DFT results

When the surface reaction AlH2Br_ads → AlHBr_ads + H_ads on Al3Sc(111), Al/Sc termination is calculated with r2SCAN+rVV10//rev-vdW-DF2 (remark: the same calculation in rev-vdW-DF2 missed its lab check), the activation barrier from the adsorbed reactant is 0.00 eV and the energy of the transition state relative to the gas-phase reactant is -1.92 eV.
We ran optB88-vdW//rev-vdW-DF2 on Mo(NH)Br2* decomposition to MoNBr2* + H* over Mo/N-terminated β-Mo2N(001) (remark: the same calculation in rev-vdW-DF2 missed its lab check; a lower path, on which other bonds change too, may exist) and found that its activation barrier from the adsorbed reactant is 1.22 eV.
We ran optB88-vdW//rev-vdW-DF2 on the reaction Mo(N(CH3)2)4* → Mo(N(CH3)2)3* + N(CH3)2* on Mo(110) precovered with 11.4 O per nm² (A = 1.75 nm²) (remark: the same calculation in rev-vdW-DF2 missed its lab check on clean surfaces' barriers; includes a transfer of charge that depends on the cell, and is probably overstated; an adsorbed state may be short-lived; it may split as it lands; the layer has a lower arrangement that the search missed; the saddle has no imaginary mode on a rigid slab; the layer rearranges into a higher form than its reference, and a lower one may exist; getting through the layer probably has a higher barrier) and found that its activation barrier from the adsorbed reactant is 0.35 eV.
We ran RPBE//rev-vdW-DF2 on the reaction AlH(N(CH3)3)* → AlH* + N(CH3)3* on Al-terminated γ-TiAl(110) and found that its activation barrier from the adsorbed reactant is 0.27 eV.
We ran r2SCAN+rVV10//rev-vdW-DF2 on CCC(ads) → C2(ads) + C(ads) on Ru(10-11) (remark: the same calculation in rev-vdW-DF2 missed its lab check) and found that its activation barrier from the adsorbed reactant is 0.84 eV.
We ran r2SCAN+rVV10//rev-vdW-DF2 on loss of one H atom from adsorbed CHOH to the surface, forming COH* and H*, on Si-terminated WSi2(112) in the tetragonal phase (remark: the same calculation in rev-vdW-DF2 missed its lab check; the surface itself rearranges) and found that its activation barrier from the adsorbed reactant is 1.24 eV.
We ran optB88-vdW//rev-vdW-DF2 on cleavage of hydrogen from surface-bound SiHN(CH3)2, with SiN(CH3)2 and H both staying adsorbed, on NbSi2(10-12) terminated by silicon (remark: the same calculation in rev-vdW-DF2 missed its lab check) and found that its activation barrier from the adsorbed reactant is 0.16 eV.
We ran optB88-vdW//rev-vdW-DF2 on the reaction Rh(CH3C(O)CHC(CH2)O)(cod)* → Rh(cod)* + CH3C(O)CHC(CH2)O* on Rh(211) (cod: 1,5-cyclooctadiene) (remark: the same calculation in rev-vdW-DF2 missed its lab check) and found that its activation barrier from the adsorbed reactant is 0.71 eV.
We ran optB88-vdW//rev-vdW-DF2 on the reaction SiICH3* → SiCH3* + I* on Si-terminated TiSi(210) (axes b < c < a) (remark: the same calculation in rev-vdW-DF2 missed its lab check; the top lies below the separated reactants or products) and found that its activation barrier from the adsorbed reactant is 0.15 eV.
When the reaction CH3OH* → CH2OH* + H* on Al/Ni-terminated NiAl(110) is calculated with r2SCAN+rVV10//rev-vdW-DF2 (remark: the same calculation in rev-vdW-DF2 missed its lab check), the activation barrier from the adsorbed reactant is 1.33 eV and the energy of the transition state relative to the gas-phase reactant is 0.52 eV.
We ran rev-vdW-DF2 on the reaction Ta(N(CH3)2)* → Ta(CH3NCH2)* + H* on N-terminated ε-TaN(10-11) (remark: this method missed its lab check; the barrier may be too low, as DFT didn't follow the whole path) and found that its activation barrier from the adsorbed reactant is 0.51 eV.
When the surface reaction OH(ads) → H(ads) + O(ads) on Si-terminated CoSi2(111) is calculated with optB88-vdW//rev-vdW-DF2 (remark: the same calculation in rev-vdW-DF2 missed its lab check), the activation barrier from the adsorbed reactant is 0.99 eV.